First-principles data

orthorhombic PdF4 (Fdd2), (001) plane strained biaxially by +2.4%; HSE06; computed energy band gap 2.93 eV